crystal	symmetry	case	method	remark	result
V₃MoC₄	I4/mmm	-	PET-MAD-S 1.6 (machine-learned potential)	without LO-TO splitting	ω_max(Γ) 639 cm^-1
Hg6SSe2Te3	Pmm2	on the lattice of Cd6SSe2Te3	DFT (PBEsol)	-	Voigt–Reuss–Hill shear modulus 11.28 GPa; polycrystalline Young's modulus (Hill) 31.56 GPa; Poisson's ratio (Voigt–Reuss–Hill average) 0.398; polycrystalline P-wave velocity 2.874 km/s; transverse sound velocity vt of the polycrystalline aggregate 1.181 km/s; θD from the mean sound velocity 127.5 K
MnFeS₂	P-4m2	-	rev-vdW-DF2	doubtful	orbital magnetic moment of the most magnetic element 0.012 μ_B
C15 YCo₂	-	-	MACE-MPA-0 (machine-learned potential)	without LO-TO splitting	ω_max(Γ) 214 cm^-1
ordered PtS₁.₆Se₀.₄	P-3m1	uniaxial [1-100] strain of +2%	HSE06+D3	-	cell volume per atom 19 Å³/atom
PdPt₂Sb₂	R-3m	-	DFT (PBEsol)	-	B0 145 GPa
Ir₂Pd₂SbAs	P4mm	-	HISS	-	theoretical energy gap 0.0 eV
Ti₂S	P6₃/mmc	-	DFT (PBEsol)	-	mean density of states in a window of roughly ±0.2 eV centred on EF 0.702 states/eV per atom